PBEsol+DMFT run on Ti2Fe2RhPtAl2 [P-4m2] finished: largest lasting moment of a d shell in the paramagnet = 0.649 μB, largest instantaneous moment of a d shell = 1.755 μB
SCAN+rVV10 run on NiAgCu2In2 [P3m1], point defect Au_Ag, 1 in 6 (remark: doubtful: it includes the strain energy of another functional's geometry) finished: substitution energy = -0.47 eV
r2SCAN meta-GGA run on Ca4ZnAl [P4/mmm], (110) surface, 5.2 Å film finished: work function = 2.80 eV
r2SCAN meta-GGA run on Zr2TiMo3N6 [P312], neutral Mo vacancy (site 1 of 3), 36-atom cell, from the pure elements finished: formation energy = 1.29 eV